{"compound": "wolframite InTaO4", "system": "(010) facet, 5.8 Å film", "method": "MACE-MPA-0+D3(BJ) (machine-learned potential)", "surface formation energy [J/m2]": 1.03}
{"compound": "Ba2CdAs2", "space_group": "Cmc21", "system": "(100) surface, 4.6 Å film", "method": "r2SCAN", "surface formation energy [J/m2]": 0.59}
{"compound": "PtNiTe2", "space_group": "No. 160", "system": "(11-20) facet, 3.9 Å film", "method": "PBE", "remark": "doubtful: it includes the strain energy of another functional's geometry", "surface formation energy [J/m2]": 0.45}
{"compound": "WIrO4", "space_group": "No. 14", "system": "(001) facet, 7.8 Å film", "method": "PBEsol", "surface formation energy [J/m2]": 1.41}
{"compound": "tetragonal rutile SnO2", "system": "(100) facet, 9.7 Å film", "method": "CHGNet 0.3.0 (machine-learned potential)", "surface formation energy [J/m2]": 0.94}
{"compound": "HfTa2C3", "space_group": "I4/mmm", "system": "(001) surface, 6.7 Å film", "method": "PBEsol", "surface formation energy [J/m2]": 1.89}
{"compound": "α-cristobalite-like CO2", "system": "(001) facet, 8.5 Å film", "method": "LDA", "remark": "doubtful: it includes the strain energy of another functional's geometry", "surface formation energy [J/m2]": -0.14}
{"compound": "In6Sn", "space_group": "No. 12", "system": "(100) facet, 11.2 Å film", "method": "PET-OMAD-S (machine-learned potential)", "remark": "doubtful", "surface formation energy [J/m2]": 0.47}
{"compound": "Rb2SiF6", "space_group": "No. 225", "system": "(110) facet, 6.1 Å film", "method": "PBE", "surface formation energy [J/m2]": 0.16}
{"compound": "α-PbO2-type GeO2", "system": "(001) facet, 4.8 Å film", "method": "PBE", "remark": "doubtful: it includes the strain energy of another functional's geometry", "surface formation energy [J/m2]": 0.68}
{"compound": "FeCo6", "space_group": "No. 166", "system": "(11-20) facet, 4.9 Å film", "method": "PBEsol", "surface formation energy [J/m2]": 2.87}
{"compound": "α-Ga2O3", "space_group": "No. 167", "system": "(0001) facet, 6.7 Å film", "method": "PBEsol", "surface formation energy [J/m2]": 1.02}
{"compound": "ferroelectric LiTaO3", "system": "(11-20) facet, 10.2 Å film", "method": "CHGNet 0.3.0 (machine-learned potential)", "surface formation energy [J/m2]": 0.95}
{"compound": "ordered Zr0.5Ti0.5N", "space_group": "No. 123", "system": "(110) facet, 6.6 Å film", "method": "PBEsol", "surface formation energy [J/m2]": 1.46}
{"compound": "CaF2-type PtAl2", "system": "(111) facet, 10.2 Å film", "method": "PBEsol+SOC", "remark": "doubtful: it includes the strain energy of another functional's geometry", "surface formation energy [J/m2]": 1.31}
{"compound": "Ni2GeSi", "space_group": "Pmn21", "system": "(010) surface, 15.7 Å film", "method": "PET-OMat-S (machine-learned potential)", "surface formation energy [J/m2]": 1.54}
{"compound": "Cu2MnSn", "space_group": "Cmcm", "system": "(001) surface, 6.5 Å film", "method": "WC", "remark": "doubtful: it includes the strain energy of another functional's geometry", "surface formation energy [J/m2]": 1.35}
{"compound": "Cu3Au-type MnZn3", "system": "(111) facet, 8.8 Å film", "method": "PET-OMat-S (machine-learned potential)", "remark": "not the ground state", "surface formation energy [J/m2]": 1.08}
{"compound": "ZrTiN", "space_group": "No. 31", "system": "(100) facet, 4.7 Å film", "method": "PBE", "remark": "doubtful: it includes the strain energy of another functional's geometry", "surface formation energy [J/m2]": 2.37}
{"compound": "CrMnTe2", "space_group": "No. 123", "system": "(110) facet, 5.7 Å film", "method": "LDA", "remark": "doubtful: it includes the strain energy of another functional's geometry", "surface formation energy [J/m2]": 0.51}
{"compound": "Al5PAs3Sb", "space_group": "Cm", "system": "(010) surface, 6.1 Å film", "method": "r2SCAN", "surface formation energy [J/m2]": 0.87}
{"compound": "AlInO3", "space_group": "No. 194", "system": "(10-10) facet, 5.6 Å film", "method": "PET-OMAD-S+D3(BJ) (machine-learned potential)", "surface formation energy [J/m2]": 1.31}
{"compound": "CrB-type ZrNi", "system": "(010) facet, 5.0 Å film", "method": "PET-OMat-S (machine-learned potential)", "surface formation energy [J/m2]": 1.29}
{"compound": "NaCl-type ScP", "system": "(110) facet, 3.7 Å film", "method": "LDA", "remark": "doubtful: it includes the strain energy of another functional's geometry", "surface formation energy [J/m2]": 1.60}
{"compound": "HfPtS2Se2", "space_group": "No. 44", "system": "(110) facet, 15.8 Å film", "method": "PBE", "surface formation energy [J/m2]": 0.44}
{"compound": "MnP-type NiSi", "space_group": "No. 62", "system": "(001) facet, 8.2 Å film", "method": "vdW-DF-C09", "remark": "doubtful: it includes the strain energy of another functional's geometry", "surface formation energy [J/m2]": 2.51}
{"compound": "LiCuClBr", "space_group": "No. 156", "system": "(11-20) facet, 9.7 Å film", "method": "PET-MAD-S 1.6 (machine-learned potential)", "surface formation energy [J/m2]": 0.12}
{"compound": "K3PtO2", "space_group": "No. 136", "system": "(100) facet, 6.3 Å film", "method": "SevenNet-0 (machine-learned potential)", "surface formation energy [J/m2]": 0.32}
{"compound": "CaMg2Bi2", "space_group": "No. 164", "system": "(11-20) facet, 4.7 Å film", "method": "PET-MAD-S 1.6 (machine-learned potential)", "surface formation energy [J/m2]": 0.54}
{"compound": "AuYS2", "space_group": "No. 156", "system": "(11-20) facet, 4.4 Å film", "method": "PBE", "remark": "doubtful: the cells may differ in a second way, such as a distortion that only some of them made, so their differences needn't come from the stated change", "surface formation energy [J/m2]": 0.18}
{"compound": "VMo4", "space_group": "No. 69", "system": "(010) facet, 4.4 Å film", "method": "MACE-MPA-0 (machine-learned potential)", "surface formation energy [J/m2]": 2.55}
{"compound": "PtCoO2", "space_group": "No. 166", "system": "(11-20) facet, 8.4 Å film", "method": "PBEsol", "surface formation energy [J/m2]": 1.86}